Simulation summary

We ran r2SCAN on MgHfF6 (magnesium hafnium fluoride) (R-3) and found that its crystal density is 4.37 g/cm3, its energy relative to competing phases is -10 meV atom⁻¹ and its cohesive energy is 5.66 eV atom⁻¹. When TiPN3 (C2/c) is calculated with r2SCAN, the crystal density is 4.09 g/cm3, the energy relative to competing phases is 77 meV atom⁻¹ and the cohesive energy is 5.50 eV atom⁻¹. When Cr5Si (chromium silicide) (Cmmm) is calculated with PBEsol, the modulus of rigidity (G) is 144 GPa and the E is 367 GPa. We ran r2SCAN on RuSb (ruthenium antimonide) (Pnma) and found that its net magnetization is 0.00 μB per atom.